First-principles data

Q: What does DFT (r2SCAN) give for orthorhombic PbNi2Zr2 (Cmmm)?
A: The volume is 18.1 Å³ per atom.